Simulation summary

With PBEsol with spin–orbit coupling, we obtain for TiP-type HfP a Tc (μ* = 0.10) of 0.00 K and a Tc (μ* = 0.16) of 0.00 K.

Calculations on Ti(CO3)2 (P21/c) with HSE06 yield an ε_inf of 3.58, an index of refraction of 1.89, a birefringence of 0.287, a reflectance R (hν < Eg) of 0.095 and a high-frequency polarizability α∞ of 11.5 Å³ per formula unit.

Calculations on Ba3Ge6O9N4 (P3) (at 300 K) with r2SCAN yield a median free path of the heat carriers of 28 nm, a median group velocity of heat-carrying phonons of 2.4 km/s and a median relaxation time τ of the heat carriers of 9.6 ps.

Calculations on AgAlP2Se6 (C2) with r2SCAN (remark: signs depend on the cell's orientation) yield a d16 (SHG) of -77.3 pm/V, a d22 (SHG) of 73.7 pm/V, a d23 (SHG) of -3.15 pm/V and a d14 (SHG) of -0.41 pm/V.

Calculations on SrCaZnAs2 (Cmc21) with r2SCAN yield an orientationally averaged static dielectric constant ε(0) of 16.1, an average polar phonon energy of 26 meV and an average phonon energy of 18 meV.

Calculations on electrons in Ag2CdGeTeSe3 (Cm) with r²SCAN with spin–orbit coupling (remark: The undoped crystal's own electrons and holes change the coefficient by 10 μV/K or more up to 10¹⁸ per cm³ at 600 K and up to 10¹⁹ at 900 K, and the second set's often at heavier doping and lower temperature too. Those values hang on the gap, and on giving electrons and holes the same relaxation time. r2SCAN usually makes a gap too narrow. HSE06 gives these bands a gap of 0.65 eV) yield a thermoelectric power at 300 K and a carrier density of 1e+18 cm⁻³ of -159 μV/K and a thermoelectric power at 300 K and a carrier density of 1e+19 cm⁻³ of -56 μV/K.

Calculations on monetite (CaHPO4) (P1) with r2SCAN (remark: without LO-TO splitting) yield a highest Γ-point phonon frequency of 2899 cm⁻¹.

Calculations on NbPd4 (I4/m) with r2SCAN yield an electron-phonon coupling strength of 0.29, a share of the total EPC constant due to the three lowest-frequency phonon branches of 29 %, a superconducting critical temperature Tc of 0.00 K, a Tc^aniso of 0.00 K, a phonon-enhanced Sommerfeld coefficient of 9.4 mJ/(K² mol of formula units) and a DOS at EF summed over both spin channels of 0.62 per eV per atom.